Compound; Space group; Functional; Result
Ga₆Sb₃Se₂S; C2/m; r2SCAN; V/N 21.7 Å^3/atom
BaSr₂Pb₃Se₄S₂; C2; PBEsol; bulk elastic modulus 50 GPa